Calculated properties

Within OFR2, an atomically thin sheet of ordered In0.5Al0.5Cl3 [#5] (3-layer-thick film) is found to have an ionization energy of 7.86 eV.
A (010)-oriented surface of pucherite (BVO) (5.9 Å slab) was studied in rMS-RPBEl (remark: doubtful: it includes the strain energy of another functional's geometry), where its surface energy equals 0.12 J/m².
A neutral Ni-on-Br antisite in FrNiBr3 [P63/mmc] (30-atom cell) was studied in r²SCAN+rVV10, where its computed widest gap near the Fermi level equals 0.334 eV and its computed gap between filled and empty levels equals 0.070 eV.
A W atom occupying a Zr lattice site in ZrSe3 (zirconium triselenide) [#11] (1-in-12 replacement) was studied in LDA (remark: doubtful: it includes the strain energy of another functional's geometry), where its substitution energy equals 3.07 eV.